Calculated properties

Compound	Space group	Theory	Result
ThAg2P2	P-3m1	DFT-r2SCAN	mean vibrational wavenumber of the Th sublattice 97 cm^-1; mean vibrational wavenumber of the Ag sublattice 82 cm^-1; mean vibrational wavenumber of the P sublattice 255 cm^-1
Ti2In5	P4/mbm	DFT-r2SCAN	mean vibrational wavenumber of the Ti sublattice 192 cm^-1; mean vibrational wavenumber of the In sublattice 110 cm^-1
Sr3N2	R-3	DFT-r2SCAN	⟨ω_ph⟩ 198 cm^-1; Θ_D from the first moment of the phonon DOS 380 K; maximum phonon gap 22 cm^-1; zero-point vibrational energy 36.8 meV per atom; constant-volume specific heat (Cv, 298 K) 0.391 kJ/(kg K)
CaIn2F8	C2/m	DFT-r2SCAN	mean vibrational wavenumber of the Ca sublattice 229 cm^-1; mean vibrational wavenumber of the In sublattice 180 cm^-1; mean vibrational wavenumber of the F sublattice 285 cm^-1
Ba3TiSn2O9	P-3m1	DFT-r2SCAN	mean vibrational wavenumber of the Ba sublattice 114 cm^-1; mean vibrational wavenumber of the Ti sublattice 292 cm^-1; mean vibrational wavenumber of the Sn sublattice 218 cm^-1; mean vibrational wavenumber of the O sublattice 382 cm^-1
Gd(OH)3	P6_3/m	DFT-r2SCAN	mean vibrational wavenumber of the Gd sublattice 132 cm^-1; mean vibrational wavenumber of the O sublattice 384 cm^-1; mean vibrational wavenumber of the H sublattice 1600 cm^-1
Ba3Al2N4	C2/c	DFT-r2SCAN	mean vibrational wavenumber of the Ba sublattice 95 cm^-1; mean vibrational wavenumber of the Al sublattice 404 cm^-1; mean vibrational wavenumber of the N sublattice 424 cm^-1
HfZrO4	P21	DFT-r2SCAN	mean vibrational wavenumber of the Hf sublattice 161 cm^-1; mean vibrational wavenumber of the Zr sublattice 230 cm^-1; mean vibrational wavenumber of the O sublattice 458 cm^-1